Task: estimate the DFT (r2SCAN) result for CdMgO2 [Pmmn].
Answer: energy spacing of the two uppermost valence bands 0.00 eV

Q: What does DFT (r2SCAN) give for Sr2TlSbO6 [P21/c]?
A: The energy spacing of the two uppermost valence bands is 0.00 eV.